| Crystal | Case | Functional | Remark | Result |
|---|---|---|---|---|
| Ge(100)-(2×1), with one F on each dimer atom | etch step (*Ge)GeF3 + HF(g) → *GeH + GeF4(g) (HF breaking the last Ge-Ge back bond; once the site has reacted with 2 F2), 1.28 nm² cell | HSE06-D3(BJ)//r2SCAN+rVV10 | its k-points omit Γ, so the gap may be too wide; may include the relief of strain in an etched pit | calculated HOMO–LUMO gap of the thin slab after the step (including surface states, any gaseous product removed) 1.85 eV; slab HOMO energy vs. vacuum after reaction, with any gas-phase product removed -7.60 eV; lowest unoccupied energy level of the slab relative to vacuum after the reaction step and removal of any gaseous product -5.76 eV |
| pristine bixbyite In$_{2}$O$_{3}$(111) | etch step CHF3(g) → CHF2 (on 1 O) + F (on 2 In) (CHF3 breaking its C-F bond), 1.78 nm² cell | HSE06-D3(BJ)//r2SCAN+rVV10 | - | calculated thin-slab energy gap before the reaction step, taking surface states into account 2.35 eV; vacuum-referenced highest occupied eigenvalue of the slab prior to the step -7.22 eV; E$_{LUMO}$ (slab, before reaction, vs. vacuum) -4.87 eV; calculated band gap of the thin slab at the transition state, including surface states 2.37 eV; calculated band gap of the thin slab with adsorbed products, including surface states 2.38 eV |
| Si(100)-2×1 with the dangling bond of every dimer atom saturated by one H | etch step (*Si)2(*SiH)SiH + HCl(g) → (*Si)2SiHCl + *SiH2 (HCl breaking the Si-Si dimer bond; doped with P; P in place of a subsurface Si, two bonds from the site), 1.18 nm² cell | HSE06-D3(BJ)//r2SCAN+rVV10 | its k-points omit Γ, so the gap may be too wide | calculated band gap of the thin slab at the transition state, including surface states 1.13 eV |
| α-cristobalite SiO$_{2}$ cut along the (101) plane and hydroxylated to 4.9 Q³ Si–OH groups per nm² | etch step (*O)2SnF2 + HF(g) + H2O(g) → (*O)SnF3···*OH + H2O(g) (HF adding across the Sn-O back bond, with H2O as the proton's relay; once the site has reacted with 1 HF; Sn in place of the reacting Si atom; the site also has a dative bond to *OH), 1.63 nm² cell | HSE06-D3(BJ)//r2SCAN+rVV10 | the saddle covers only a later part of the step | calculated band gap of the thin slab at the transition state, including surface states 6.73 eV |